First-principles data

With r²SCAN+rVV10, we obtain for NaCaScBr6 (P312) a crystallographic density Dx of 3.57 g cm⁻³, a decomposition energy ΔEd (compound minus competing phases) of 5 meV/atom and an E_coh of 3.86 eV atom⁻¹.

Calculations on HfZr (P4/mmm) with r2SCAN yield a crystallographic density Dx of 9.81 g cm⁻³, an E_coh of 5.97 eV atom⁻¹ and a total DOS at the Fermi energy of 1.418 per eV per atom.